DFT results

Al2 Si2 Sr1 in #164, at 1.5 GPa | RPBE | density of states within about 0.2 eV of the Fermi energy: 0.128 states/eV per atom
C3 Ge2 Si4 Zr1 in #156 | rev-vdW-DF2 | density of states within about 0.2 eV of the Fermi energy: 0.287 states/eV per atom